HfAu2 (space group P6/mmm), on the lattice of HfCu2
functional: HSE
remark: without LO-TO splitting
top optical phonon: 266 cm-1